Calculated properties

compound  symmetry  system  theory  remark  result  experiment
monoclinic ordered WSe1.25S0.75  Cm, no. 8  bismuth on the selenium site (Bi_Se) (site 3 of 5), site fraction 1/10  HSE06  doubtful: a missing or small moment may come from starting with too little spin, or none  net μ_spin per cell 0.000 μ_B; maximum site-projected spin moment 0.000 μ_B  -
orthorhombic AlScZnO4  Imma, no. 74  -  r2SCAN+rVV10  -  computed Eg 4.03 eV  -
MoPI  P63mc  sheet, 4 layers  LDA  -  average DOS within approximately ±0.2 eV of the Fermi level 0.359 states/eV per atom  -
monoclinic InSe  C2/m  sheet, 1 layer  HSE06@PBE  -  computed Eg^dir 2.673 eV  bulk InSe (rhombohedral, R3m): smallest direct gap = 1.35 eV
AlN  -  (110) film, about 11 Å thick, with Ga for the outermost Al  PBEsol  -  ionization potential (IP) 6.01 eV  -
zinc-blende gallium phosphide (110)  F-43m, no. 216  15.6 Å thick film  PBEsol  -  computed Eg^dir 1.727 eV  bulk GaP (F-43m): smallest direct gap = 2.88 eV (0 K)
triclinic AlGa4PAs4  P1, no. 1  neutral arsenic vacancy (V_As) (site 1 of 4), 30-atom simulation cell  PW91  doubtful: the moment doesn't fit the electron count, so bands are partly filled on this k-mesh  net μ_spin per cell 0.773 μ_B; maximum site-projected spin moment 0.058 μ_B  -
trigonal Ga3Pt2  P-3m1, no. 164  -  PBEsol  -  average DOS within approximately ±0.2 eV of the Fermi level 0.228 states/eV per atom  -